DFT results

MnFe₅Co₆ intermetallic (Immm, orthorhombic), neutral V_Fe (site 2 of 3), 24-atom simulation cell, with respect to the elemental phases
functional: MACE-MPA-0 (machine-learned potential)
formation energy: 2.1 eV

ordered CaSnSe₁.₅S₀.₅ (I4/mmm, tetragonal)
functional: PET-MAD-S 1.6+D3(BJ) (machine-learned potential)
formation energy: -1.4 eV per atom

TaW3S7Te (P3m1), neutral S interstitial, 36-atom cell, from the pure elements
functional: BEEF-vdW
remark: doubtful: it includes the strain energy of another functional's geometry
formation energy: 0.5 eV

SrMgPd2Ga (I-4m2), (100) surface, 4.2 Å film
functional: r²SCAN
work function: 3.1 eV

neptunium iodide (NpI₃) (P6₃/m, hexagonal), (0001) surface, film thickness 6.8 Å
functional: PBEsol+SOC
remark: not the ground state
surface energy: 0.3 J/m²

niobium nickel silicide (NbNiSi₂) (P4/nmm, tetragonal), (100) surface, film thickness 3.5 Å
functional: r²SCAN
work function: 4.8 eV

Nb4ZnSi (P4/mcc), neutral Nb vacancy, 24-atom cell
functional: r²SCAN
mean outward shift of the defect site's first shell of neighbours: -0.001 Å
largest shift of a host atom: 0.200 Å

Pb2HgS3 (C2/m), (100) surface, 12.0 Å film
functional: HSE06
electron affinity: 3.1 eV

CaPdMnGe2 (I-4m2)
functional: r²SCAN
lattice constant a: 4.195 Å
lattice constant c: 10.64 Å
density: 6.147 g/cm³
mean distance to the nearest neighbour: 2.658 Å
shortest distance between two atoms: 2.511 Å

Fe3Co2Pd4Ni3 (Pmm2)
functional: r2SCAN+rVV10
density of states within about 0.4 eV of the Fermi level: 0.590 states/eV per atom
spin polarisation near the Fermi level: -53.76 %
largest spin moment on one atom: 3.388 μB

WRh₂Cu intermetallic, slab model of the (100) surface, approximately 8 Å in thickness, {110}-oriented in the parent tetragonal frame, silver in place of the outermost copper
functional: WC
density of states within about 0.2 eV of the Fermi level: 1.015 states/eV per atom

SrMg8Zn4 (C2/m), neutral Mg-on-Zn antisite, 26-atom cell, from the pure elements
functional: MS-PBEl
remark: doubtful: it includes the strain energy of another functional's geometry
formation energy: 0.5 eV

CsHSe (P2₁/m, monoclinic)
functional: r²SCAN
electron effective mass: 0.38 electron masses

CoTeBr (Cm, monoclinic)
functional: GW (G₀W₀@r2SCAN)
calculated widest gap near the Fermi level: 1.614 eV
calculated gap between filled and empty levels: 1.614 eV

CoPdNi₃ intermetallic (R3m, rhombohedral), (11-20) surface, film thickness 5.1 Å
functional: r²SCAN
magnetic moment: 0.9 μB per atom

lanthanum selenide (LaSe₂) (C2/m, monoclinic), Sb_Se (next to 4 La and 1 Se), 1 out of 16
functional: PET-OMat-S (machine-learned potential)
remark: doubtful: the cells may differ in a second way, such as a distortion that only some of them made, so their differences needn't come from the stated change
substitution energy: 2.0 eV